MgZn4SSe4 (space group I-4m2) by GAM -> formation energy -0.6 eV/atom
inverse Heusler Mn2CoAl (space group F-43m) by PBEsol+SOC (remark: doubtful) -> net magnetic moment 0.5 μB/atom; vs experiment: saturation moment per atom 0.5 μB (inverse Heusler)